First-principles data

compound, space group, case, method, remark, result
bare monoclinic WO3(001), -, "etch step *OH + *OH → *O + H2O(g) (H2O forming from OH and a neighbouring OH; once the site has reacted with 2 HF), 1.08 nm² cell", transition-state theory on RPBE//r2SCAN+rVV10, not checked against measurements; the initial surface may have a lower form; the products lie above the transition state, log10 of the rate constant for crossing the barrier (in s⁻¹) at 25 °C 1.2; log10 of the rate constant for crossing the barrier (in s⁻¹) at 250 °C 6.3; log10 of the rate constant for crossing the barrier (in s⁻¹) at 600 °C 9.0
Ta, Im-3m, dissolved Bi, optB86b-vdW on r2SCAN geometries, the same calculation in r2SCAN missed its lab check on differences between solutes, "activation energy for vacancy-mediated diffusion at equilibrium, referenced to the most stable site 3.61 eV"
6-cation-layer rutile (P42/mnm) GeO2(110) slab in vacuum, -, "2×1 cell, bare, 2 La and 1 V_O per 36 Å² cell with La substituted for Ge, dopants in the middle layers", PBEsol on r2SCAN+rVV10 geometries, not checked against measurements, solution energy (taking up hexagonal La2O3 and giving off rutile GeO2) 0.514 eV per La; abs. change in face-to-face E_vac offset (doped vs. undoped) 1.64 eV
zincblende GaP, -, "S_P–S_P pair, charge +1, spin 1/2, about C2v symmetry, nucleus: P with 4 Ga at 2.35 to 2.39 Å, 2.39 Å from the atom with the most spin, mean of 2 alike", DD-PBE0 on HSE06 geometries, this charge is never the stable one; the isotropic part lacks core polarization, ³¹P isotropic hyperfine interaction a_iso 124 MHz; b(³¹P) (A∥ = a + 2b) 17.7 MHz
cubic ordered AlSb0.125As0.875, "F-43m, No. 216", "P_i, atomically ordered alloy", r2SCAN meta-GGA, a lower state may be missing; the guest may have taken a host atom's site, number of singly occupied orbitals in the +3 charge state 0.0
Si2N2O, Cmc21, "sinoite structure, axes c < b < a, in tension along [001], other stresses relaxed", r2SCAN meta-GGA, -, transverse strain perpendicular to the loading direction and to [100] at 15% tensile strain -0.2 %; transverse strain perpendicular to the loading direction and to [100] at 17.5% tensile strain 0.0 %; transverse strain perpendicular to the loading direction and to [100] at 20% tensile strain 0.2 %; transverse strain perpendicular to the loading direction and to [100] at 22.5% tensile strain 0.4 %; transverse strain perpendicular to the loading direction and to [100] at 25% tensile strain 0.7 %
amorphous In-Zn oxide (In:Zn = 1:5), -, "O atom (bonded to 4 Zn; 3.38 Å from the defect) at interstitial H (charge -1; as a hydroxyl; nearest metals Zn at 2.2 Å, Zn at 2.3 Å, Zn at 2.4 Å, Zn at 2.4 Å and Zn at 2.5 Å)", r2SCAN meta-GGA, "such values missed their lab check; a learned potential made the glass; metals trap two of the electrons, and in HSE06 such forms are almost never as stable as charge +1; includes a lasting rearrangement of the glass", C_Q(¹⁷O) -2.44 MHz; EFG asymmetry parameter η 0.63
amorphous In-Ga-Zn oxide (In:Ga:Zn = 3:1:2), -, "O atom (bonded to 1 In, 1 Ga and 1 Zn; 3.49 Å from the defect) at an O vacancy (charge +2; the missing O was bonded to 1 In, 2 Ga and 1 Zn; nearest metals Zn at 2.2 Å, Ga at 2.3 Å, Ga at 2.4 Å, In at 2.5 Å and Zn at 3.4 Å)", HSE06 on r2SCAN geometries, such values missed their lab check; a learned potential made the glass, C_Q(¹⁷O) 5.32 MHz
interstitial O near SiO2-covered polar faces of GaN, -, "5.1 Å into the GaN from interface 2, the N face, (000-1), of GaN against SiO2, bonded to 4 Ga at charge +2, bonded to 3 Ga at charge -2, Fermi level at the VBM of GaN, against O2 molecules", HISS, one site in one model; includes a wider rearrangement of the stack; the defect moves or rebonds away from this site; not checked against measurements, formation energy (q = +2) -2.31 eV; formation energy (q = +1) -0.38 eV
alpha-Al2O3, R-3c, "Cl on O's site next to Ge on Al's site, charge +1, spin 1/2, about C1 symmetry, nucleus: O with 1 Ge at 1.83 Å and 3 Al at 1.85 to 2.02 Å, 1.83 Å from the atom with the most spin", HSE06 hybrid DFT, this charge is never the stable one, ¹⁷O principal hyperfine coupling constant (smallest in magnitude) -90.3 MHz; intermediate-magnitude principal value of the ¹⁷O hyperfine tensor -90.5 MHz; principal component of A(¹⁷O) with the largest absolute value -148 MHz; core correction A_1c to the ¹⁷O Fermi-contact hyperfine coupling 14.2 MHz
zincblende CdTe, -, "Ti_Cd, total magnetic moment 1 μB for q = +1 and 2 μB for q = 0", HSE06 + one-dimensional multiphonon theory, "other routes probably dominate; such values missed their lab check badly, and real capture can be far faster", "σ_n(T = 300 K) for direct multiphonon capture of an electron at a defect of charge +1 3.5e-20 cm²; σ_n(T = 150 K) for direct multiphonon capture of an electron at a defect of charge +1 1.6e-22 cm²; σ_n(T = 450 K) for direct multiphonon capture of an electron at a defect of charge +1 4e-19 cm²; electron trapping coefficient at 300 K via direct multiphonon emission, trap charge state +1 prior to capture 1.3e-12 cm³/s; apparent activation energy for thermally activated electron capture, from σ_n(T) near 300 K, capture at charge +1 0.18 eV; direct nonradiative multiphonon hole capture cross section at T = 300 K, initial charge state 0 3.3e-24 cm²"
additional yttrium atom in the amorphous Ta3N5 matrix, -, "charge: +3, configurational average over supercells", PBEsol on r2SCAN geometries, not checked against measurements; a learned potential made the glass; a lower path may be missing, activation barrier for moving 10 Å from the ground-state site 4.27 eV
elementary step SiH4* → SiH3* + H* on the Si termination of NiSi2(111) at 9.5 nm⁻² Cl precoverage, -, 1.15 nm² of surface per periodic cell, harmonic transition-state theory on rev-vdW-DF2, "this method missed its lab check on clean surfaces' barriers; the surface itself rearranges; the layer rearranges into a higher form than its reference, and a lower one may exist", "decadic logarithm of the forward rate coefficient in s⁻¹ at 200 °C -5.5; decadic logarithm of the forward rate coefficient in s⁻¹ at 300 °C -2.8; decadic logarithm of the forward rate coefficient in s⁻¹ at 400 °C -0.9; 300 °C reverse rate constant per site at unit coverages, log10(k/s⁻¹) 4.9; log10 of the probability of reaction per impinging gas molecule at 300 °C, provided the layer does not block it -14.5"
elementary step MoF6* → MoF5* + F* on O-covered Mo(321) with 10.8 preadsorbed O atoms per nm², -, 1.11 nm² of surface per periodic cell, optB88-vdW//rev-vdW-DF2, "the same calculation in rev-vdW-DF2 missed its lab check on clean surfaces' barriers; the layer rearranges into a higher form than its reference, and a lower one may exist; it may split as it lands; further bonds break past the saddle", energy barrier for the surface reaction from the adsorbed initial state 0.27 eV
SiH2CH3 adsorbed on Si-terminated C54-TiSi2(111) precovered with 10.3 Cl per nm², -, 1.36 nm² cell, rev-vdW-DF2, the surface itself rearranges; the layer rearranges into a lower form than its reference; the layer has a lower arrangement that the search missed; may include a further rebuilding of the surface, net Bader charge of the adsorbate -0.15 e; adsorption-induced work function change -0.38 eV; ω_max of the adsorbate (harmonic) 3068 cm⁻¹
(0001) surface of AlN with three fluorine atoms for every four outermost aluminum atoms, -, "surface Al atom (bonded to 3 N, and to Cl of the adsorbate; 1.9 Å below the adsorbate-free surface's top heavy atom) beside reacted SiH2Cl2 (split into ClH2Si (on Al and F) and Cl (on Al)), adsorbed at an areal density of 1.00/nm²", HSE06 ΔSCF on r2SCAN+rVV10 geometries, "its lab check passed, but had no case like this; the slab has an unscreened polarization field; the slab's own field lowers the top's lines by roughly 0.55 eV against the substrate's; its calibration, in a metal, may not carry over; other products may be lower", "E_B(Al 2p3/2) (adsorbate-free surface E_vac = 0, calibrated to one experimental line) 80.57 eV"